Calculated properties

## Ti3GaC in P2/m
r²SCAN results
avg. Bader vol. (Ti): 11.7 Å3
avg. Bader vol. (Ga): 23.8 Å3
avg. Bader vol. (C): 13.2 Å3

## intermetallic ScHfRuCu in P4mm
r²SCAN results
modulus of elasticity in shear: 64.2 GPa
elastic modulus (E): 167 GPa
Poisson's ratio (μ): 0.30
mass density: 9.56 g/cm3
K: 136 GPa
universal elastic anisotropy (AU): 0.08

## ordered BaMg0.5Zn1.5Ge2 in P-4m2
r²SCAN results
ε1 at 633 nm: 9.3
ε″(633 nm): 17

## RbCuZrS3 (rubidium copper zirconium sulfide) in Cmcm
r²SCAN results
nearest-neighbour bond length d(Cu–S): 2.28 Å
nearest-neighbour bond length d(Zr–S): 2.60 Å
nearest-neighbour bond length d(Rb–S): 3.31 Å

## NiBi3Te (nickel bismuth telluride) in P21/m
r2SCAN+rVV10 results
plasma frequency: 3.34 eV
√⟨v_F²⟩: 5.76 ×10⁵ m/s
product of electrical resistivity ρ and carrier mean free path λ: 27.4 ×10⁻¹⁶ Ω m²
minimum plasma energy ħω_p: 1.91 eV
maximum plasma energy ħω_p: 3.89 eV
ρ × λ (best axis): 21.1 ×10⁻¹⁶ Ω m²

## Ca3As4 (calcium arsenide) in Fdd2
r2SCAN+rVV10 shifted to the HSE06 gap results
refractive index at 589 nm for light polarized along a: 4.73
nb(589 nm): 3.40
refractive index nc at 589 nm: 3.41

## Sc2ZrCu4Ge4 (scandium zirconium copper germanide) in Immm
r²SCAN results
avg. Bader vol. (Sc): 11.1 Å3
avg. Bader vol. (Zr): 15.4 Å3
avg. Bader vol. (Cu): 13.7 Å3
avg. Bader vol. (Ge): 20.0 Å3

## C14H6N2O4 in P-1
r2SCAN+rVV10 results
CBM effective mass: 1.70 m0